[r²SCAN+rVV10 on rescaled r²SCAN geometries] nickel monosilicide (NiSi) [Pnma, No. 62], diffusion of interstitial nitrogen (remark: not checked against measurements; one hop wasn't confirmed by a DFT saddle, so a barrier may be higher; reaching this path from the most stable site may cost more): migration barrier for diffusion along [100] (without zero-point energy) = 0.91 eV, migration barrier for diffusion along [100] (with zero-point energy from r2SCAN) = 0.89 eV
[r²SCAN+rVV10 on rescaled r²SCAN geometries] titanium disilicide (TiSi2) [Fddd, No. 70], diffusion of interstitial carbon, lattice parameters ordered a < b < c (remark: not checked against measurements): migration barrier for diffusion along [100] (without zero-point energy) = 1.04 eV, migration barrier for diffusion along [100] (with zero-point energy from r2SCAN) = 1.01 eV